{"compound": "Ru", "space_group": "#194", "system": "substitutional tantalum impurity (Ta(Ru))", "method": "RPBE + defect scattering theory", "isotropic average of the dilute-limit defect resistivity per at.% [μΩ cm per at.%]": 2.90}